## Mo2CuGa in Pmmm
PET-MAD-S 1.6 (machine-learned potential) results
formation energy: 0.08 eV per atom

## BiSO in I4/mmm
r²SCANh results
theoretical energy band gap: 1.15 eV

## CaPt2SnV in I-4m2
vdW-DF3-opt2 results
average volume per atom: 19.9 Å3/atom

## HfSe in P6_3/mmc
HISS results
D(E) averaged from about 0.2 eV below to about 0.2 eV above EF: 0.251 states/eV per atom
Fermi-surface average of vF: 5.181 10⁵ m/s